DFT results

| Compound | Space group | Case | Method | Remark | Result |
|---|---|---|---|---|---|
| HfTiSSe3 | - | sheet | DFT (PBE) | doubtful | density of states within about 0.2 eV of the Fermi level 0.119 states/eV per atom |
| Ti3Pd3GeSi2 | P-62m | -3.6% biaxial strain in the (0001) plane, other dimensions held | DFT (PBE) | - | density of states within about 0.2 eV of the Fermi level 0.535 states/eV per atom; energy relative to the unstrained cell 49.75 meV/atom; mean in-plane stress, positive in tension -15.73 GPa |
| AuNi2Sn | Fm-3m | - | LDA (VWN) | - | density of states within about 0.2 eV of the Fermi level 0.520 states/eV per atom; mean Fermi velocity 6.723 10⁵ m/s |
| CdAg | Pm-3m | - | PW91 | - | density of states within about 0.2 eV of the Fermi level 0.257 states/eV per atom |
| Co3Pt | Pm-3m | - | DFT (PBEsol) | - | density of states within about 0.2 eV of the Fermi level 1.215 states/eV per atom; mean Fermi velocity 3.291 10⁵ m/s; spin polarisation near the Fermi level -63.86 %; shear modulus (Hill average) 112.7 GPa; Young's modulus (Hill average) 291.7 GPa; elastic constant C11 321.7 GPa |
| NbSbBr | P-6m2 | -1% biaxial strain in the (0001) plane | DFT-LDA | - | density of states within about 0.2 eV of the Fermi level 0.685 states/eV per atom |
| La2RuAlO6 | P4/mmm | at 7.5 GPa | DFT (PBEsol) | - | density of states within about 0.2 eV of the Fermi level 0.343 states/eV per atom; spin polarisation near the Fermi level -6.32 % |
| Ta | Im-3m | - | DFT (PBE) | - | density of states within about 0.2 eV of the Fermi level 1.347 states/eV per atom; mean Fermi velocity 5.884 10⁵ m/s |
| GeGa2Te4 | I-4m2 | - | DFT (PBEsol) | - | density of states within about 0.2 eV of the Fermi level 0.539 states/eV per atom |
| MoReS4 | - | sheet, +3% biaxial strain in its plane | DFT-LDA | - | density of states within about 0.2 eV of the Fermi level 0.572 states/eV per atom; energy relative to the unstrained cell 17.51 meV/atom; mean in-plane stress, positive in tension 2.764 N/m |
| KZn2Al2 | I4/mmm | - | PBE+D3(BJ) | - | density of states within about 0.2 eV of the Fermi level 0.476 states/eV per atom |
| CoNiAl2 | P2/m | -0.75% biaxial strain in the (010) plane | DFT (PBE) | - | density of states within about 0.2 eV of the Fermi level 0.703 states/eV per atom; mean Fermi velocity 3.396 10⁵ m/s; spin polarisation near the Fermi level -35.19 %; largest spin moment on one atom 0.663 μB; energy relative to the unstrained cell 1.093 meV/atom; mean in-plane stress, positive in tension -1.885 GPa |
| CoNi2Ge6 | I4/mmm | on the lattice of CoNi2Si6 | DFT (PBEsol) | - | density of states within about 0.2 eV of the Fermi level 0.217 states/eV per atom |
| ZrWMo2N4 | P-3m1 | -1.5% biaxial strain in the (11-20) plane | DFT (PBE) | doubtful: the k-mesh, or the interpolation on it, may be too coarse | density of states within about 0.2 eV of the Fermi level 0.394 states/eV per atom |
| ZrW3Si4 | Pmm2 | +1% uniaxial strain along [010] | SCAN | - | density of states within about 0.2 eV of the Fermi level 0.425 states/eV per atom |
| LiNbO3-type TiFeO3 | - | - | revTPSS | doubtful | density of states within about 0.2 eV of the Fermi level 0.211 states/eV per atom; spin polarisation near the Fermi level -100 % |